Simulation summary

periodic (110) heterostructure of alternating SrTiO3 and BaZrO3 perovskite layers, alternating layers 1 and 1 cation planes thick, mechanically free by DFT (PBEsol) (remark: not checked against measurements) → energy relative to 0.5 perovskite SrTiO3 + 0.5 perovskite BaZrO3 134.5 meV per formula unit